Simulation summary

At the PBEsol level, Sn4Si3C (P3m1) (+2.25% biaxial strain in the (0001) plane) shows an average DOS within approximately ±0.2 eV of the Fermi level of 0.145 states/eV per atom, an E_strained − E_unstrained of 10.87 meV atom⁻¹ and a mean in-plane stress (negative in compression) of 3.091 GPa.

According to rVV10, Hf2PtSe3STe2 (Cm) has an alloy formation enthalpy from the Cm parent compounds Hf2PtSe4Te2 and Hf2PtS4Te2 of 11.71 meV atom⁻¹.

At the HSE06 level, HfZn3Ga3 (R-3m) shows an average DOS within approximately ±0.2 eV of the Fermi level of 0.215 states/eV per atom.

At the PBEsol on HSE06 bands with spin–orbit coupling level, BaMg2As2 (I4/mmm) shows a spherically averaged electron mobility μn (300 K) of 116.0 cm2/V·s, a μe in the basal plane at 300 K of 119.3 cm2/V·s, an electron mobility μe in the c direction at 300 K of 109.5 cm2/V·s, a directionally averaged hole mobility at 300 K of 31.13 cm2/V·s, an in-plane (ab) hole mobility at 300 K of 20.67 cm2/V·s and a μh (∥ c, 300 K) of 52.05 cm2/V·s.

At the r2SCAN+D4 level, hexagonal InGaO3 (P63/mmc) (remark: without LO-TO splitting) shows a highest-frequency Γ mode without LO–TO splitting of 681 cm⁻¹.

At the SOGGA level, CoCuAg8 (Cmmm) (remark: not the ground state) shows an average DOS within approximately ±0.2 eV of the Fermi level of 0.568 states/eV per atom, a spin polarization around the Fermi energy of -55.88 % and a maximum atom-resolved spin moment of 1.612 Bohr magnetons.

According to HSE06, WTaGeSi3 (Amm2) has a ΔEf of -0.3 eV per atom.

At the r2SCAN level, NbPdGe (P6_3/mmc) shows a ρλ figure of merit for c-axis transport of 14.56 10⁻¹⁶ Ω m².

At the HSE06 level, MgPb2SSe2 (Cmc2_1) shows a calculated band gap of 1.8 eV.

At the SevenNet-l3i5 (machine-learned potential) level, Au2Ni2SnSb (I4mm) shows a ΔEf of -0.1 eV per atom.

At the r2SCAN level, V4WRu (P4/mmm) shows a ΔEf of -0.2 eV per atom.

According to r2SCAN+rVV10, VNi2Ga (P4/mmm) has an average DOS within approximately ±0.2 eV of the Fermi level of 0.908 states/eV per atom and a mean Fermi velocity ⟨vF⟩ of 3.228 10⁵ m/s.